Formula & Symmetry & Method & Result \\
\hline
triclinic AsF$_7$NaSb & P1 & GW (G₀W₀@r²SCAN) & calculated band gap 7.88 eV \\
ilmenite-type BiNaO$_3$(0001) surface & - & r²SCAN+rVV10 & semilocal ionisation energy 6.07 eV; semilocal electron affinity 4.35 eV \\